Simulation summary

When a vacuum-separated Hf0.5Zr0.5O2 (001) slab containing 6 cation planes and constructed from the tetragonal structure (space group P42/nmc) (Miller indices referred to a 3.6 × 3.6 × 5.2 Å cell, alternating Hf and Zr planes, 1 HF adsorbed per 26 Å² cell on each surface) is calculated with one-shot HSE06 on r2SCAN+rVV10 orbitals and geometries (remark: not checked against measurements; the film left that phase as it relaxed, and what it became depends on the search; sensitive to the arrangement of H; the k-mesh can miss a band edge), the ionisation energy (face with the higher vacuum level) is 8.66 eV, the ionisation energy (face with the lower vacuum level) is 8.52 eV, the electron affinity (face with the higher vacuum level) is 2.93 eV and the electron affinity (face with the lower vacuum level) is 2.79 eV.
We ran one-shot HSE06 on r2SCAN+rVV10 orbitals and geometries on a nonpolar o-phase (Pbcn) ZrO2 (010) film with 8 layers of metal ions and vacuum on both sides (bare slab, Miller indices for a 5.0 × 5.6 × 5.2 Å cell) (remark: this method missed its lab check; the Pbcn crystal isn't quite a minimum; it may have no barrier to the lower form; only metastable; the k-mesh can miss a band edge) and found that its ionisation energy (from the bulk band edge, mean of both faces) is 5.91 eV.